First-principles data

## transition state for CH₃CH₂SH + Si(NH₂)₄ → NH₃ + Si(NH₂)₃(SCH₂CH₃) in the gas phase, singlet path; second reactant: a molecular model of an amino group; surface modeled: silicon nitride
ωB97X-D3(BJ) results
length of the forming Si–S bond: 2.95 Å
Mayer bond order of the forming Si-S bond: 0.36